* CdZnSeTe (P3m1): PBE mean atomic volume 29.5 Å3/atom
* Pb2PH (P3m1): PET-OMat-S (machine-learned potential) mean atomic volume 25.8 Å3/atom
* Mg4CuO5 (I4/m): PBE+D3(BJ) mean atomic volume 9.6 Å3/atom
* HfTa3Si2Ge2 (Pm): PBE mean atomic volume 16.5 Å3/atom
* ordered Hf0.25Zr0.75O2 (I-42m), (110) biaxial strain, ε = -1.5%: PET-OMat-S (machine-learned potential) mean atomic volume 11.3 Å3/atom
* La2ZnPbSi2 (Imm2): PBEsol mean atomic volume 23.8 Å3/atom
* PtNiSi2 (Pmn21), uniaxial [010] strain of -1.5%: CHGNet 0.3.0 (machine-learned potential) mean atomic volume 13.8 Å3/atom
* Pb2SSe (Pmmm): LAK mean atomic volume 29.7 Å3/atom